crystal; symmetry; system; functional; remark; result
amorphous In-Ga-Zn-O (In:Ga:Zn = 3:1:1); -; "O atom (bonded to 2 In and 1 Ga; 2.90 Å from the defect) at an O vacancy (charge 0; the missing O was bonded to 3 In and 1 Ga; nearest metals Ga at 1.6 Å, In at 1.8 Å, In at 2.4 Å, In at 2.7 Å and In at 3.4 Å)"; LAK on r2SCAN geometries; "such values missed their lab check; a learned potential made the glass"; electric quadrupole coupling constant C_Q of the O-17 nucleus 5.21 MHz
HfO₂; Pca2₁, no. 29; Hf-site W, ground-state structure at each charge state q; DFT-r2SCAN; not checked against measurements; "donor level (+1/0) above Ev 2.74 eV; shift per unit pressure of the (+1/0) defect level measured from the valence band edge, ET − EV 12 meV/GPa; pressure derivative of the (+1/0) level depth below the conduction-band minimum -1 meV/GPa"
amorphous In2O3; -; O atom (bonded to 4 In at 2.08 to 2.59 Å), defect-free, quenched sample 3; r2SCAN with semicore states; "such values missed their lab check; a learned potential made the glass"; electric quadrupole coupling constant C_Q of the O-17 nucleus -3.19 MHz
W(110) substrate with a pseudomorphic Ni coating; -; -; r2SCAN+rVV10; this method missed its lab check on wetting; "film growth energy per atom for ML 1 with unstrained bulk metal as the reference (negative sign = wetting) -0.32 eV; ΔE per atom for adding monolayer 2 from unstrained bulk metal 0.42 eV; ΔE per atom for adding monolayer 3 from unstrained bulk metal 0.41 eV; Δγ for the first monolayer, bulk-metal reference -0.72 J/m^2; cohesive energy per atom of the first monolayer on the substrate, including film–substrate bonding, vs. free atoms (positive = bound) 5.17 eV; energy per atom to bury the first monolayer beneath the top substrate layer 0.97 eV"
[Zn(NH₃)₂(H₂O)₄]2+ cation in aqueous media; -; oct., spin mult. 1; B3LYP-D4/C-PCM with no outer waters; -; harmonic wavenumber of the highest-frequency mode 3836 cm-1
a-InGaO (In:Ga = 1:1); -; "Ga atom (bonded to 4 O; to 5 O without the defect; 2.38 Å from the defect) at interstitial H (charge +1; as a hydroxyl; nearest metals Ga at 2.4 Å, In at 2.7 Å, In at 2.8 Å, Ga at 3.1 Å and Ga at 3.3 Å)"; DFT-r2SCAN; "not checked against measurements; a learned potential made the glass; without the cell's charged background, about 0.2 eV higher per unit of positive charge; with the core hole its sign may differ"; "initial-state Ga 1s core-level shift (CLS) from the mean Ga binding energy in the defect-free film 0.02 eV; initial-state contribution to the Ga 1s binding energy shift, referenced to the same atom with no defect present 0.30 eV"
N₂O on an a-InGaZnO₄ surface with an OH density of 6.9 nm⁻²; -; adsorbed without dissociation, 0.86/nm²; RPBE-D3//r2SCAN+rVV10; "not checked against measurements; one small patch, and a learned potential made the glass; the surface is metastable, as it has a lower form"; E_slab+ads − E_slab − E_ads,free -0.27 eV
ZnO(101̄0) (wurtzite, P6_3mc, bare surface); -; reaction ZnCl2(PEt3)2* + 2 H* (on O) → Zn vacancy holding 2 H + ZnCl2(PEt3)2(g) at a top Zn atom (originally bonded to 3 O), A = 1.34 nm² per surface cell; HSE06-D3(BJ)//r2SCAN+rVV10; not checked against measurements; energy to desorb the etch product 3.87 eV